Simulation summary

Ta2VPd8 (C2/m) | r²SCAN | DOS at the Fermi level (SOC included): 0.62 per eV per atom
TiRhPt6 (P4/mmm) | r²SCAN | DOS at the Fermi level (SOC included): 1.20 per eV per atom | cohesion energy calculated with SO coupling: 5.55 eV/atom